Calculated properties

1. solute Mg atom at the [1-10] symmetric tilt CSL boundary Σ27(115) in fcc Cu, one solute per 1.00 nm² of GB, occupying the most loosely packed Cu site: r2SCAN (remark: this method missed its lab check) ΔE_seg (bulk Cu substitutional reference, negative = exothermic segregation) -0.51 eV